Computed values

alpha-alumina, C_O–Cu_i pair, charge 0, spin 1/2, about C1 symmetry, nucleus: Al with 5 O at 1.84 to 2.12 Å, 1 C at 1.93 Å and 1 Cu at 2.21 Å, 2.21 Å from the atom with the most spin / r²SCAN on HSE06 geometries (remark: the isotropic part lacks core polarization) / a_iso(²⁷Al) 18.9 MHz / b(²⁷Al) = (A_∥ − A_iso)/2 3.37 MHz
wurtzite AlN [P63mc], Ca on Al's site next to Sc on Al's site, charge +1, spin 1, about Cs symmetry, nucleus: Al with 4 N at 1.85 to 1.94 Å, 1.94 Å from the atom with the most spin, mean of 2 alike / DD-PBE0 on HSE06 geometries (remark: the isotropic part lacks core polarization) / a_iso(²⁷Al) -10.9 MHz / b(²⁷Al) = (A_∥ − A_iso)/2 0.48 MHz